* an As dangling bond (backed by two Ga) with added SH near the interface of Al2O3 on As-terminated GaAs(001), 0.7 Å into the GaAs from interface 1, the upper As-terminated (001) face of GaAs against Al2O3: DFT-r2SCAN (remark: one site in one model; one charge is only metastable; a lower structure may be missing; the passivant also bonds to other atoms; the same calculation in HSE06 missed its lab check) thermodynamic charge-state transition energy (+2/+1) from the valence band top of GaAs -0.31 eV
* As dangling bond backed by three Ga, with the As replaced by O, near the HfO2/GaAs(110) interface, 1.1 Å into the GaAs from interface 2, the lower (110) face of GaAs against HfO2: DFT-HSE06 (remark: one site in one model; a metastable level; includes a wider rearrangement of the stack; the carrier is trapped on other atoms nearby; this method missed its lab check) thermodynamic charge-state transition energy (0/-1) from the valence band top of GaAs 0.97 eV